At the HSE06+D3 level, a sheet of TiSnPt2Se8 (Cm) (2 layers) shows a calculated smallest direct gap of 1.325 eV.
According to HSE12, a (001)-oriented SrCuInSe$_3$ surface (P2$_1$/m, No. 11) (17.0 Å slab) has a calculated smallest direct gap of 1.356 eV.
At the HISS level, SrAg$_2$Te$_2$ (P$\bar{3}$m1, No. 164) shows a calculated smallest direct gap of 2.113 eV and a harmonic average of the effective mass of holes over crystal directions of 0.322 m0.
At the HSE06 level, a (010)-oriented ordered ZnSe$_{0.2}$Te$_{0.8}$ surface (Cm, No. 8) (8.5 Å slab) shows a calculated smallest direct gap of 2.755 eV.